DFT results

monoclinic ZrO₂, Hᵢ-Ta_Zr, charge +1, spin 1/2, about C1 symmetry, nucleus: Zr with 7 O at 2.05 to 2.26 Å, 3.54 Å from the atom with the most spin by DD-PBE0 on HSE06 geometries (remark: hardly checked against measurements for such a metal; this charge is never the stable one; the isotropic part lacks core polarization) -> axial hyperfine parameter b of ⁹¹Zr (defined by A∥ = a + 2b) 0.52 MHz
HfZrO₄ (No. 7), Rh_Hf, polar orthorhombic phase, Hf and Zr in alternate (001) planes, charge +1, spin 1, about C1 symmetry, nucleus: Zr with 7 O at 2.06 to 2.28 Å, 3.64 Å from the atom with the most spin by PBEsol on HSE06 geometries (remark: hardly checked against measurements for such a metal; the isotropic part lacks core polarization) -> axial hyperfine parameter b of ⁹¹Zr (defined by A∥ = a + 2b) -1.20 MHz